Simulation summary

At the r²SCAN+SOC level, the (1 0 0) face of BiPt2Y2 in P4/mbm (film thickness 3.9 Å) shows a density of states within about 0.2 eV of the Fermi energy of 0.283 states/eV per atom.
At the DFT-r2SCAN level, the (0001) face of Ga3Fe2 in P-3m1 (film thickness 14.6 Å) shows a density of states within about 0.2 eV of the Fermi energy of 0.396 states/eV per atom, a spin polarization around the Fermi energy of -4.76 % and a maximum local spin moment of 2.727 μ_B.
According to DFT-r2SCAN, the (10-10) surface of Zr6AlAs2 in P-62m (12.7 Å film) has a density of states within about 0.2 eV of the Fermi energy of 0.900 states/eV per atom.
At the DFT-PBEsol level, Hf2CSb in R-3m shows a density of states within about 0.2 eV of the Fermi energy of 0.523 states/eV per atom, a mean Fermi speed of 5.431 10⁵ m/s, a Voigt–Reuss–Hill shear modulus of 47.76 GPa, an E_Hill of 129.3 GPa, an elastic tensor component C11 of 205.4 GPa and an elastic tensor component C12 of 119.8 GPa.